DFT results

barium indium nitride Ba₉In₃N₂ [P-3m1] by r²SCAN -> density of states at the Fermi level 0.75 per eV per atom
MgPu2O8 [C2/m] by r²SCAN -> electron effective mass m_e* at 12° from a 2.7 m₀, electron effective mass along the b axis 2.7 m₀, electron mass 12° off the ab-plane normal 3.8 m₀